{"compound": "KAsF6", "space_group": "R-3", "system": "-3% uniaxial strain along [0001]", "method": "DFT-LDA", "strain energy E_s [meV atom⁻¹]": 2.993, "longitudinal stress in uniaxial tension (+) or compression (−) [GPa]": -2.797}